Computed values

B2 AgCl was studied in DFT-HSE06, where its calculated band gap E_g equals 2.02 eV. As measured, AgCl (Fm-3m) has a band gap of 3.2 eV (indirect).
Within DFT-r2SCAN, lithium niobium oxide (Li₃NbO₄) (No. 215) is found to have a crystallographic density D_x of 3.26 g/cm3, an energy relative to competing phases of 49 meV per atom and an E_coh per atom of 5.39 eV/atom.
AgB2 (P-6m2) was studied in DFT-PBEsol, where its crystallographic density D_x equals 6.39 g/cm3 and its electronic density of states at the Fermi level N(E_F) equals 0.38 per eV per atom.
KBr2Cl (P4/mmm) was studied in r²SCAN+rVV10, where its volume equals 37.9 Å3/atom.
potassium tantalum niobium oxide (KTa₂Nb₂O₆) (No. 123) was studied in DFT-r2SCAN, where its net magnetic moment μ equals 0.00 μ_B/atom.
beta-Li3PO4 (Pmn21) was studied in DFT-HSE06, where its bulk modulus calculated with the HSE06 hybrid functional equals 76 GPa, its HSE06 shear modulus G equals 47 GPa and its HSE06 Young's modulus equals 116 GPa.
platinum indium boride (Pt₆In₂B) (No. 225) (wavelength: 633, thickness: 10) was studied in DFT-PBEsol, where its lowest principal plasma energy equals 3.45 eV, its reflectance at 633 nm equals 65 %, its plasmonic figure of merit −ε′/ε″ at 633 nm equals 0.32, its L* equals 82, its redness (a*) equals 1 and its b* value equals 6.
rubidium tin oxide (Rb₂Sn₂O₃) (No. 166) was studied in DFT-r2SCAN, where its conduction-band effective mass equals 0.48 m_0.
lithium gadolinium chloride (LiGdCl₄) (No. 88) was studied in DFT-r2SCAN (remark: the magnetic order is undecided), where its net magnetic moment μ equals 1.17 μ_B/atom.
Within HSE06 with spin-orbit coupling where it matters, zirconium sulfide (ZrS₃) (No. 11) is found to have a conduction-band effective mass of 0.74 m_0.
YbPdSn intermetallic (No. 62) was studied in DFT-r2SCAN, where its volume equals 22.0 Å3/atom.
Within DFT-r2SCAN, Pd3Tl2Bi (P6/mmm) is found to have a crystallographic density D_x of 11.79 g/cm3, an energy relative to competing phases of 78 meV per atom, an E_coh per atom of 3.30 eV/atom and an electronic density of states at the Fermi level N(E_F) of 0.60 per eV per atom.
Pb₂Sb₂Te₅ (No. 164) was studied in r²SCAN+rVV10, where its crystallographic density D_x equals 7.17 g/cm3, its energy relative to competing phases equals 10 meV per atom and its E_coh per atom equals 2.98 eV/atom.
magnesium manganese hafnium nitride (MgMnHf₂N₄) (No. 119) was studied in DFT-r2SCAN, where its highest magnetic moment on any atom equals 3.88 μ_B, its volume magnetization μ_0M equals 0.58 T, its Fermi-level spin polarization magnitude equals 17 % and its magnetic energy difference ΔE = E_other − E_FM (lowest-energy other order) equals 21.7 meV per magnetic atom.
Within r²SCAN+rVV10, rubidium sodium titanium oxide (Rb₃Na₅Ti₄O₁₂) (No. 8) is found to have a volume of 14.3 Å3/atom.
sodium lithium iodide (NaLi₃I₄) (No. 156) was studied in r²SCAN+rVV10, where its heat of formation equals -1.37 eV/atom.
Within DFT-PBE, BaIn intermetallic (No. 221) is found to have a calculated band gap E_g of 0.00 eV.
Within r²SCAN+rVV10, sodium aluminum bromide (NaAlBr₄) (No. 19) is found to have a crystallographic density D_x of 3.42 g/cm3, an energy relative to competing phases of -33 meV per atom and an E_coh per atom of 3.26 eV/atom.
Within r²SCAN+rVV10, molybdenum selenide (Mo₂Se) (No. 129) is found to have a volume of 17.5 Å3/atom.
CsCaAuHg₃ intermetallic (No. 156) was studied in DFT-PBEsol, where its net magnetic moment μ equals 0.00 μ_B/atom.
Within r²SCAN+rVV10, calcium mercury chloride (CaHgCl₄) (No. 13) is found to have a calculated smallest valence-to-conduction band separation at the same k-point of 3.27 eV.
Within r²SCAN+D4, GaTeCl (Pca21) is found to have a net magnetic moment μ of 0.00 μ_B/atom.
thallium lead bismuth telluride (TlPb₂BiTe₄) (No. 65) was studied in r²SCAN+rVV10, where its crystallographic density D_x equals 8.09 g/cm3, its energy relative to competing phases equals 2 meV per atom and its E_coh per atom equals 3.06 eV/atom.
Within DFT-HSE06, CuCdSi3As5 (P1) is found to have a net magnetic moment μ of 0.00 μ_B/atom.
thallium fluoride (TlF) (No. 141) was studied in DFT-HSE06, where its calculated smallest valence-to-conduction band separation at the same k-point equals 3.24 eV.
Within derived from HSE06 and from the Bethe-Salpeter equation (on r²SCAN's bands), Ba2TiSiO6 (Cm) is found to have a lowest singlet exciton energy (minimum HSE06 direct gap minus exciton binding energy) of 3.77 eV.
MgSeS (No. 198) was studied in perturbation theory for the dielectric response (r²SCAN), where its high-frequency dielectric constant ε_∞ used in the polaron model equals 5.83.
Within r²SCAN+rVV10, SrCs₂H₂F₂ (No. 139) is found to have a frequency of the highest optical mode at q = 0 neglecting LO–TO splitting of 941 cm^-1, a frequency ω of the phonon with the highest infrared intensity of 337 cm^-1, a strength of the most intense infrared absorption line normalised to the summed strength of all lines of 51 %, an integrated intensity of the strongest infrared band of 3487 km/mol per formula unit and a total IR intensity per unit volume of 39.65 km/mol per Å³.
rubidium copper zirconium selenide (Rb₂Cu₂ZrSe₄) (No. 12) (temperature: 300) was studied in Boltzmann equation in PET-MAD, on a structure that the potential relaxed and DFT didn't, where its relative coherence contribution to the lattice thermal conductivity at 300 K (BTE, machine-learned potential) equals 13 %, its proportion of heat-carrying phonon scattering due to 4-phonon interactions at 300 K (Peierls-Boltzmann equation, machine-learning force field) equals 12 % and its MLIP-BTE mean free path Λ_50 at 50% thermal conductivity accumulation at 300 K equals 15.5 nm.
Within DFT-HSE06, potassium beryllium zinc arsenide (K₂BeZnAs₂) (No. 59) is found to have a calculated smallest valence-to-conduction band separation at the same k-point of 1.54 eV.
Pb₃TeI₃Cl (No. 164) (carriers: electrons) was studied in a model fitted to full electron-phonon transport (PBEsol, on bands fitted to HSE06's, with spin-orbit coupling), where its maximum n-type power factor (direction-averaged, from a model fitted to full matrix elements) equals 2.4 μW/(cm K²).
InGaTe2 (R3m) was studied in DFT-HSE06, where its calculated smallest valence-to-conduction band separation at the same k-point equals 0.72 eV.